Relaxed structures from a DFT study of the recoil ejection of Zn from the surface of a rearranged form of amorphous InGaZnO4 with OH, then modified (added HF: 3.4 per nm²)

They can include metastable forms, forms that only their symmetry keeps from distorting, and reference structures, such as a clean host or a free molecule. Many lattices were held, and may come from another functional. Learned potentials proposed many of the starting structures, and made any amorphous part.

A slab (4 F, 12 Ga, 18 H, 12 In, 55 O and 12 Zn atoms), relaxed in r2SCAN with the first 49 atoms held:
113
Lattice="10.829 0 0 0.3179 10.7511 0 0 0 25.8" pbc="T T F"
H 6.159 1.301 2.038
H 9.985 6.903 2
O 6.706 1.677 2.732
H 1.831 8.44 2.737
O 10.09 6.826 2.95
O 8.868 9.608 3.05
H 6.772 5.285 3.134
O 2.513 8.651 3.381
H 3.297 10.146 3.561
Zn 3.717 7.121 3.902
Zn 6.086 3.032 4.03
O 6.423 4.947 3.963
O 2.601 5.678 4.016
In 7.698 0.346 4.124
Zn 0.766 6.134 4.088
Ga 9.493 8.29 4.071
O 3.888 10.652 4.162
O 5.386 7.717 4.442
O 4.489 2.702 5.114
O 0.259 7.92 5.051
O 1.716 3.176 5.243
Zn 1.709 9.127 5.236
Ga 4.83 9.322 5.173
O 7.258 2.042 5.269
In 2.622 1.39 5.402
H 9.552 5.044 5.396
O 10.501 5.272 5.447
O 6.345 10.305 5.376
O 8.415 7.617 5.45
In 3.377 4.463 5.578
In 6.727 6.307 5.645
O 9.246 10.389 5.787
O 0.994 0.127 5.881
O 3.435 8.629 6.243
In 5.629 1.426 6.6
O 8.09 4.944 6.619
O 4.987 5.459 6.582
Ga 10.218 0.599 6.681
O 9.913 2.411 6.734
Zn 8.079 2.971 6.749
In 10.23 7.105 6.838
In 7.68 9.351 6.783
In 0.573 3.853 6.89
O 3.678 0.929 7.12
O 2.184 5.177 7.183
Zn 4.381 7.154 7.381
O 6.287 7.765 7.385
O 6.467 2.804 7.964
Zn 2.419 8.977 7.968
O 0.589 8.501 7.82
O 6.55 0.101 8.131
O 1.38 2.203 8.172
Zn 5.778 4.653 8.209
O 10.412 5.449 8.202
O 8.814 8.324 8.365
O 9.932 0.276 8.503
Ga 2.813 1.207 8.731
H 6.352 10.212 8.729
Ga 8.785 4.933 8.881
O 3.338 7.475 8.925
Ga 10.31 9.28 9.122
In 2.34 5.521 9.223
O 7.139 5.741 9.199
Ga 7.23 7.591 9.243
In 10.57 2.13 9.424
O 8.742 3.072 9.383
O 2.855 10.255 9.448
O 4.289 4.781 9.499
In 7.042 1.715 9.697
O 6.085 9.019 9.775
Zn 4.193 8.763 10.111
O 3.472 2.163 10.187
O 1.056 4.027 10.348
H 4.146 1.552 10.587
F 5.42 0.683 10.68
H 1.116 7.51 10.656
O 0.342 9.068 10.703
O 8.029 0.242 10.809
O 1.42 6.573 10.796
O 9.218 5.188 10.852
O 6.474 3.327 11.07
Ga 4.898 4.292 11.116
O 7.998 7.963 11.053
O 0.278 1.305 11.243
Ga 7.109 9.672 11.249
Zn 1.778 10.365 11.254
Ga 10.984 5.371 11.505
Ga 8.044 4.023 11.719
In 1.915 2.671 11.767
O 4.126 8.619 12.033
Zn 9.366 0.806 12.113
F 5.254 5.818 12.093
O 3.656 3.749 12.428
O 2.51 0.802 12.505
Ga 8.506 6.907 12.473
H 3.272 8.678 12.536
H 4.911 9.059 12.512
O 8.961 2.7 12.645
Zn 10.804 8.542 12.595
H 3.441 0.639 12.706
O 10.311 6.701 12.749
H 9.818 3.09 12.922
O 0.568 4.057 12.92
H 6.577 5.574 12.86
F 1.835 9.008 12.909
O 6.252 9.724 12.868
O 7.544 5.367 12.973
H 3.582 4.471 13.068
O 9.898 10.086 13.334
H 6.737 9.123 13.469
H 0.657 4.441 13.803
H 9.115 9.785 13.818
F 8.049 8.02 13.88
